| Formula | Space group | System | Theory | Remark | Result |
|---|---|---|---|---|---|
| alpha-aluminium oxide | - | zirconium–magnesium defect pair (Zr_{Al}–Mg_{Al}), in its lowest form at each charge | DD-r2SCAN | the supercell may bias an open shell's anisotropy; not checked against measurements | lowest principal value of the defect elastic dipole, q = +1, Fermi energy at the valence-band maximum (expansion positive) 24.8 eV; second-largest principal value of the elastic dipole tensor P_ij at q = +1 with the Fermi level at the valence band edge (positive sign for expansion) 26.3 eV; maximum principal elastic dipole, charge +1, E_F − E_VBM = 0 (positive for expansion) 29.5 eV |
| wurtzite GaN | P63mc | Be on Ga's site next to P on N's site, in its lowest form at each charge | DD-r2SCAN | not checked against measurements | lowest principal value of the defect elastic dipole, q = -1, Fermi energy at the valence-band maximum (expansion positive) 6.8 eV; second-largest principal value of the elastic dipole tensor P_ij at q = -1 with the Fermi level at the valence band edge (positive sign for expansion) 9.2 eV; maximum principal elastic dipole, charge -1, E_F − E_VBM = 0 (positive for expansion) 11.9 eV |
| ferroelectric orthorhombic hafnium dioxide | - | lanthanum–aluminum defect pair (La_{Hf}–Al_{Hf}), in its lowest form at each charge | r2SCAN | not checked against measurements | lowest principal value of the defect elastic dipole, q = -2, Fermi energy at the valence-band maximum (expansion positive) 4.3 eV; second-largest principal value of the elastic dipole tensor P_ij at q = -2 with the Fermi level at the valence band edge (positive sign for expansion) 14.8 eV; maximum principal elastic dipole, charge -2, E_F − E_VBM = 0 (positive for expansion) 23.8 eV |
| wurtzite AlN | P63mc | O on N's site next to Zr on Al's site, in its lowest form at each charge | HSE06 | the spin is unsure; not checked against measurements | lowest principal value of the force dipole tensor at defect charge q = 0 (positive when it dilates the crystal) 6.3 eV; median of the three elastic dipole tensor eigenvalues for the defect with charge 0 (positive when the crystal tends to expand) 12.0 eV; P_1 in the 0 charge state (elastic dipole principal values ordered P_1 ≥ P_2 ≥ P_3, positive for dilatation of the crystal) 18.1 eV |